formula & system & functional & difference in outward supercell dipole between the transition state and the starting surface (TS minus surface) [e Å] & Hirshfeld charge at the saddle point on the F atom taking part in the reaction [e] & Hirshfeld charge at the saddle point on the H atom taking part in the reaction [e] & Δμ$_{⊥}$ per cell (initial surface → adsorbed products, outward positive) [e Å] \\
\hline
H/Si(100)-(2×1) with H-Si-Si-H dimers & etch step (*Si)2(*SiH)SiCl + HF(g) → (*Si)2SiClF + *SiH2 (HF breaking the Si-Si dimer bond), 1.18 nm² surface cell & r2SCAN+rVV10 & 0.00 & -0.11 & 0.07 & 0.00 \\